r²SCAN + one-dimensional multiphonon theory with HSE06 coupling run on diamond cubic Si in Fd-3m, Ni on Si's site, net spin 0 μB at charge 0 and 1 μB at charge -1 (remark: the spin is unsure; the carrier changes its orbital on the way; from an extrapolated curve; such values missed their lab check badly, and real capture can be far faster) finished: direct multiphonon electron capture cross-section at 300 K, charge state 0 = 5.2e-18 cm²
RPBE run on NiSi2(111)/3C-SiC(111) coincidence interface (Si/Si termination) containing interstitial H, interfacial solute density of one atom per 1.13 nm², 9:13 surface cells in coincidence at 13.9°, SiC side strained by 2.9% and 2.9% (remark: the same calculation in r2SCAN missed its lab check; an idealized interface, with no sites tried inside the SiC; the conductor would break within itself first) finished: Rice-Wang strengthening energy per solute atom (positive = strengthening, negative = embrittling), solute remaining on the NiSi2 surface = -0.70 eV